When the Cl_Cu-H_i pair in cubic Cu (copper) (space group Fm-3m) (4.03 Å pair in a 108-site cell, 1 host atom common to both first shells, H–Cu coordination number 6) is calculated with RPBE on rescaled r2SCAN geometries (remark: not checked against measurements), the binding energy Eb (positive values indicate an attractive interaction) is -0.027 eV. When gaseous PtO(OH)2 (name: dihydroxooxoplatinum) is calculated with B2GP-PLYP-D3(BJ)//ωB97X-D3(BJ) (remark: not checked against measurements), the vertical ionization energy is 9.79 eV, the adiabatic ionisation energy is 9.66 eV, the vertical electron affinity is 1.20 eV, the adiabatic electron affinity Eea is 2.33 eV and the vertical detachment energy (VDE) of the anion is 3.73 eV. When an In atom (bonded to 5 O at 2.09 to 2.17 Å) in a-InGaZnO4 (cooling rate 270 K/ps) (defect-free, melt-quenched sample 5) is calculated with LAK on r2SCAN geometries (remark: such values missed their lab check, which had only other elements; a learned potential made the glass), the C_Q(¹¹⁵In) is 235 MHz. We ran HSE06-D3(BJ)//r2SCAN+rVV10 on a neutral O atom on N's site in pristine GaN(10-10) surface with −3.0% strain applied in the surface plane (surface cell area 1.24 nm²) (remark: r2SCAN+rVV10 missed its lab check; includes a rearrangement of the surface; the reference has a trapped carrier, so it depends on that one's depth) and found that its 6th-to-2nd-layer segregation energy, negative when segregation is favoured is -0.62 eV. When the gas-phase dissociative ionization e⁻ + VCl3(OEt) → VCl2(OEt)⁺ + Cl + 2 e⁻ is calculated with r2SCAN-D4//ωB97X-D3(BJ) (remark: not checked against measurements), the thermochemical reaction threshold ΔE(0 K) is 11.51 eV. We ran r2SCAN+rVV10 on RuCp2 adsorbed on hydroxylated rutile SnO2(110), with 4.7 terminal OH and 4.7 bridging OH per nm² (molecular adsorption, coverage 0.78 nm⁻²) (remark: the gap nearly closes, so it's sensitive to the cell and method) and found that its surface distortion energy is 0.02 eV, its E_def(adsorbate) is 0.00 eV, its E_int between the deformed adsorbate and surface is -0.69 eV and its nonlocal dispersion contribution to the adsorption energy is -0.49 eV. When Ir(cyclo[C(CHCH3)CHCHCHCH])(cod) adsorbed on Si-terminated IrSi(011) (axes b < a < c) (cod: 1,5-cyclooctadiene) is calculated with rev-vdW-DF2 (remark: some starts fell apart, so it may be short-lived), the adsorbate net charge from Bader charge analysis is -0.90 e, the adsorption-induced work function shift Δφ for a surface area of 1.57 nm² per adsorbate is -1.04 eV and the highest harmonic vibrational frequency of the adsorbate is 3167 1/cm. We ran a collision-limit estimate on PBE0-D3(BJ) on the gas-phase reaction Mn(CO)4 → Mn(CO)3 + CO (remark: not checked against measurements; the functionals disagree widely; a ground state's spin is unsure) and found that its upper limit of log10 k∞ (k∞ in s⁻¹) at 200 °C is 5.1, its upper limit of log10 k∞ (k∞ in s⁻¹) at 300 °C is 7.6 and its upper limit of log10 k∞ (k∞ in s⁻¹) at 400 °C is 9.3. When vanadium on W's site in free-standing monolayer WS2 (2H) under 4% biaxial tension is calculated with dielectric-dependent range-separated hybrid r2SCAN (remark: depends on the cell's size; such values missed their lab check), the (1+/0) CTL above the VBM is 0.00 eV, the (1+/0) CTL below the CBM is 1.91 eV and the defect level ε(+1/0) with respect to the vacuum level is -6.17 eV. We ran B2GP-PLYP-D3(BJ)//ωB97X-D3(BJ) on the gas-phase dissociative ionization e⁻ + SeCl(NMe2) → SeCl⁺ + NMe2 + 2 e⁻ (remark: not checked against measurements) and found that its thermochemical reaction threshold ΔE(0 K) is 11.63 eV. When the aqueous conversion of [Ru(C2H7NO)2(H2O)2]³⁺ (octahedral, doublet, ligand bound by 2 alcohol OH and 2 amine N, protonated at coordinated alcohol O ×2) to [Ru(C2H7NO)2(H2O)4]³⁺ (octahedral, doublet, ligand bound by 2 amine N, protonated at alcohol O ×2) (balanced by liquid water; ligand, in any protonation state: ethanolamine) is calculated with PBE0-D3(BJ)/SMD//B3LYP-D4 with no outer waters (remark: not checked against measurements), the standard Gibbs energy change (ΔG°, 25 °C) is 39.6 kJ/mol. We ran r2SCAN+rVV10 on the reaction Si-O + NH3 → Si-NH2 + H-O of one molecule with one Si-O bond in organosilicate glass (SiCOH) with one methyl group to each Si (modelled as Si22C22O33H66) (at one 1.63 Å bond picked as typical, with the attacked Si bonded to 3 O and 1 C, and the leaving O to 2 Si at an angle of 133° to the bond, with the molecule beside it, before it reacts) (remark: the glass is a bond-switching model) and found that its net charge on the attacked Si by Bader partitioning is 3.15 e, its q_Bader(leaving O) is -1.64 e, its Bader charge on the N atom of the molecule is -1.20 e and its Bader charge on the transferred H atom is 0.42 e. We ran HSE06 ΔSCF on r2SCAN+rVV10 geometries on a C atom (in C6H17HfN2; bonded to 2 H, N and C; one of 2 alike) of the adsorbed product of the step O-Hf(NEtMe)3* + H2 → O-HfH(NEtMe)2* + HNEtMe (earlier: Hf(NEtMe)4 binds at O-H and loses NEtMe as HNEtMe) on α-cristobalite SiO2(101) with 4.9 Q³ silanols/nm² (θ = 0.61 nm⁻²) (remark: its lab check passed, but had no case like this; the product may have lower forms) and found that its C 1s binding energy (referenced to the vacuum level of the adsorbate-free surface, calibrated to one measured line) is 290.64 eV. When [Al(C4H5NO4)(H2O)3]+ (solvent: water) (octahedral, singlet, ligand bound by 1 amine N and 2 carboxyl O; ligand, in any protonation state: iminodiacetate) is calculated with ωB97M-V/SMD//B3LYP-D4 with no outer waters, the IAO partial charge of Al is 1.49 e, the intrinsic atomic orbital charge on the iminodiacetate ligand is -1.15 e, the average net charge per water ligand from IAO population analysis is 0.22 e and the partial charge on the most positive H atom from intrinsic atomic orbital analysis is 0.457 e. We ran HSE on an oxygen divacancy (Va_O–Va_O) in bixbyite scandium oxide (global-minimum configuration found for each charge state) (remark: not checked against measurements) and found that its minimum principal component of the elastic dipole tensor for q = 0 (positive = expansive) is -1.1 eV, its intermediate eigenvalue of the elastic dipole tensor in charge state 0 (positive for lattice expansion) is -0.5 eV and its maximum eigenvalue of the elastic dipole tensor Pij for q = 0 (positive = expansive) is 1.5 eV. We ran HSE06 on r2SCAN geometries on an O atom (bonded to 3 In and 1 Zn; to 3 In and 2 Zn without the defect; 3.04 Å from the defect) at interstitial H (charge +1; as a hydroxyl; nearest metals Zn at 2.4 Å, Zn at 2.4 Å, Zn at 2.5 Å, Zn at 2.9 Å and Zn at 2.9 Å) in amorphous indium zinc oxide with an atomic In:Zn ratio of 1:3 (remark: such values missed their lab check; a learned potential made the glass) and found that its ¹⁷O quadrupole coupling constant (C_Q) is 4.69 MHz. We ran PBEsol (partly with r2SCAN force constants) + T-matrix and Boltzmann transport on the lithium interstitial in bixbyite indium oxide (space group Ia-3) (+1 charge state, 1 × 10²⁰ defects per cm³, excluding phonon scattering by free carriers) (remark: the same calculation in r2SCAN missed its lab check on dopants that give free carriers; the defect's scattering is probably a little low) and found that its relative lowering of the 300 K lattice thermal conductivity is 6.1 % and its thermal resistivity increment ΔW (300 K) is 5.0 m K/kW. We ran ωB97M-V//ωB97X-D3(BJ) on gaseous PHEt (name: ethylhydridophosphorus) (remark: not checked against measurements) and found that its vertical ionization energy is 8.57 eV, its adiabatic ionization energy (rearranged cation) is 7.81 eV, its vertical electron affinity is 0.86 eV, its adiabatic electron affinity Eea is 0.98 eV and its vertical detachment energy (VDE) of the anion is 0.99 eV. When the reaction Al-O + H2O → Al-OH + H-O of one molecule with one Al-O bond in Al2SiO5 glass (one typical bond, r = 1.8 Å, θ(Al–O–Al) = 123°/127° to it, nearest neighbors of attacked Al: 4 O, of leaving O: 3 Al) is calculated with r2SCAN+rVV10 (remark: this method missed its lab check on reaction energies; a learned potential made the glass; other bonds change too; the search is unsure in glasses with a metal; the attacked bond doesn't fully break), the ΔE_rxn (vs. free molecule + empty glass, negative = favourable) is 0.80 eV. When Ta at the Cu(111)/TiN(111) coincidence interface with N-terminated TiN (one impurity atom per 0.66 nm², near-coincidence match of 4:3 surface cells, in-plane rotation 30°, misfit accommodated by straining TiN -2.4% and -2.4%) is calculated with r²SCAN (remark: this method missed its lab check; an idealized interface, with no sites tried inside the TiN; the two sides sheared, so it depends on the coverage), the Rice-Wang embrittlement energy per solute atom, signed negative for embrittlers and positive for cohesion enhancers, solute ending up on the Cu fracture surface is 2.48 eV and the ΔW_sep per unit area, solute staying with the Cu slab on separation is 0.60 J m⁻². When C substituting for Si at the coincidence interface of tetragonal MoSi2(110) with β-Si3N4(0001) (one impurity atom per 0.53 nm², near-coincidence match of 3:1 surface cells, in-plane rotation 29.9°, misfit accommodated by straining Si3N4 3.1% and 2.8%) is calculated with RPBE (remark: not checked against measurements; an idealized interface, with no sites tried inside the Si3N4; the solute relaxes over 1 Å off that site), the ΔE_seg for the lowest-energy segregation site, bulk MoSi2 substitutional reference (negative = attractive) is -2.25 eV. We ran LAK on orthorhombic NbIr (space group Pmma) (crystal structure from r²SCAN, cell edges b, c, a in order of increasing length) and found that its Sharvin conductance per unit area through the (001) plane is 0.787 ×10¹⁵ S/m², its Sharvin conductance per unit area through the (100) plane is 0.682 ×10¹⁵ S/m², its Sharvin conductance per unit area through the (010) plane is 0.953 ×10¹⁵ S/m², its Sharvin conductance per unit area through the (110) plane is 0.963 ×10¹⁵ S/m², its Sharvin conductance per unit area through the (101) plane is 0.798 ×10¹⁵ S/m² and its Sharvin conductance per unit area through the (011) plane is 0.985 ×10¹⁵ S/m². When the transition state of the gas-phase ligand exchange Mo(N(CH3)2)4 + BH3 → MoH(N(CH3)2)3 + BH2N(CH3)2 (on the triplet potential energy surface, elementary step 2 of 2) is calculated with ωB97X-D3(BJ), the distance between the B and N atoms that become bonded in the reaction is 1.47 Å and the MBO of the B–N bond that forms in the reaction is 1.04. We ran r2SCAN with HSE06 band edges on the copper interstitial in alpha-gallium oxide (Δμi = 0 for all elements, relative to the elemental phases) (remark: a lower state may be missing; not checked against measurements) and found that its defect formation energy at mid-gap is 2.36 eV and its defect charge state q (EF at midgap) is 2 e.